DFT results

With DFT-r2SCAN, we obtain for O₇Pr₃Ta (space group Cmcm) a mean Bader basin volume (Pr) of 17.2 Å³, a mean Bader basin volume (Ta) of 8.9 Å³ and a mean Bader basin volume (O) of 14.4 Å³.
With r2SCAN+rVV10, we obtain for C₁₄H₈ClCuN₅O₄ (space group Cc) a mean Bader basin volume (Cu) of 10.7 Å³, a mean Bader basin volume (C) of 9.9 Å³, a mean Bader basin volume (O) of 16.8 Å³, a mean Bader basin volume (N) of 16.2 Å³, a mean Bader basin volume (H) of 5.9 Å³ and a mean Bader basin volume (Cl) of 5.4 Å³.
With DFT-r2SCAN, we obtain for Ba₂In₃Pd₄Sn (space group P4̄m2) a mean Bader basin volume (Ba) of 26.7 Å³, a mean Bader basin volume (Pd) of 25.0 Å³, a mean Bader basin volume (In) of 22.6 Å³ and a mean Bader basin volume (Sn) of 25.4 Å³.
With DFT-r2SCAN, we obtain for NiPt3 (space group R-3m) a mean Bader basin volume (Ni) of 10.3 Å³ and a mean Bader basin volume (Pt) of 15.8 Å³.
Calculations on CoCrI₆ (space group C2/c) with r2SCAN+U+rVV10 yield a mean Bader basin volume (Co) of 12.5 Å³, a mean Bader basin volume (Cr) of 11.5 Å³ and a mean Bader basin volume (I) of 40.6 Å³.
With DFT-r2SCAN, we obtain for Au₃In₂Zn₂ (space group C2/m) a mean Bader basin volume (Au) of 22.4 Å³, a mean Bader basin volume (Zn) of 13.0 Å³ and a mean Bader basin volume (In) of 20.4 Å³.
Calculations on Fe(NH3)2PO4 (space group P21/c) with r2SCAN+U yield a mean Bader basin volume (Fe) of 7.8 Å³, a mean Bader basin volume (P) of 2.8 Å³, a mean Bader basin volume (O) of 15.2 Å³, a mean Bader basin volume (N) of 15.0 Å³ and a mean Bader basin volume (H) of 3.3 Å³.
Calculations on CdCl₂Cu₂O₆Se₂ (space group C2/c) with r2SCAN+U yield a mean Bader basin volume (Cu) of 10.0 Å³, a mean Bader basin volume (Cd) of 15.8 Å³, a mean Bader basin volume (Se) of 15.4 Å³, a mean Bader basin volume (Cl) of 26.6 Å³ and a mean Bader basin volume (O) of 13.6 Å³.
With DFT-r2SCAN, we obtain for Ca2Mg3Zn4 (space group C2/m) a mean Bader basin volume (Ca) of 15.8 Å³, a mean Bader basin volume (Mg) of 11.0 Å³ and a mean Bader basin volume (Zn) of 33.3 Å³.
Calculations on MgNi₂Zr (space group P4/mmm) with DFT-r2SCAN yield a mean Bader basin volume (Mg) of 6.0 Å³, a mean Bader basin volume (Zr) of 13.7 Å³ and a mean Bader basin volume (Ni) of 21.1 Å³.
With DFT-r2SCAN, we obtain for GaLiMg₂ (space group Fm3̄m) a mean Bader basin volume (Li) of 3.9 Å³, a mean Bader basin volume (Mg) of 8.2 Å³ and a mean Bader basin volume (Ga) of 52.1 Å³.
Calculations on Al₂Cl₈Cu (space group P2₁/c) with r2SCAN+U+rVV10 yield a mean Bader basin volume (Cu) of 10.9 Å³, a mean Bader basin volume (Al) of 4.6 Å³ and a mean Bader basin volume (Cl) of 32.2 Å³.